We ran transition-state theory on r2SCAN+rVV10 on the reaction SiH2Cl* → SiH2* + Cl* (decomposition of an adsorbed fragment; the group's Cl moves to a surface Ge atom that is three or more bonds from its site, and its Si atom bonds to a surface Ge atom that is two bonds from its site) at the two atoms of one dimer (Ge-SiH2Cl and Ge-Cl) on otherwise clean Ge(001)-2×1 (2.56 nm² cell) (remark: this method missed its lab check on barriers; a higher saddle may lie on the way; a state with two lone dangling bonds may have a lower, spin-polarized form; other bonds change too; the reference surface relaxed to a lower form) and found that its log10 of the rate constant of crossing the barrier in s⁻¹ (300 °C) is 0.2, its log10 of the rate constant of crossing the barrier in s⁻¹ (400 °C) is 2.0 and its log10 of the rate constant of crossing the barrier in s⁻¹ (500 °C) is 3.3.
When an O atom (bonded to 2 Hf at 2.10 to 2.29 Å and 3 Ti at 2.14 to 2.40 Å; 3.3 Å from the defect's centre; 1.5 Å outside the electrode's outer plane that the polarization points towards) at F on O's site (3.8 Å into the orthorhombic Hf0.5Zr0.5O2 from the electrode's outer plane that the polarization points towards) in a stack of orthorhombic Hf0.5Zr0.5O2 between TiN(111) electrodes with 5.6 more O per nm² is calculated with r2SCAN ΔSCF (remark: atoms' shifts narrowly missed their lab check; one small model of the interface; the oxide has a head-to-head domain wall; the shift's zero is unsure by a few tenths of an eV), the core-level O 1s binding-energy shift (relative to the mean line 3 to 5.5 Å from the metal in the orthorhombic Hf0.5Zr0.5O2 without the defect) is 0.22 eV.